{"compound": "Li2CuAs", "space_group": "P6_3/mmc", "system": "(10-11)-oriented surface, Li termination above LiCu", "method": "r²SCAN", "surface energy σ [J/m²]": 0.81}
{"compound": "TbNiGa", "space_group": "Pnma", "system": "(001)-oriented surface, Tb termination above Ni", "method": "r²SCAN", "surface energy σ [J/m²]": 1.66}
{"compound": "Mn2CoIn", "space_group": "Imm2", "system": "(010) surface, ending in Mn2CoIn over Mn2CoIn", "method": "r²SCAN", "surface energy σ [J/m²]": 1.38}
{"compound": "ferroelectric LiNbO3", "space_group": "R3c", "system": "(11-20)-oriented surface, a half-occupied layer of O termination above a half-occupied layer of O and O", "method": "r²SCAN", "surface energy σ [J/m²]": 1.19}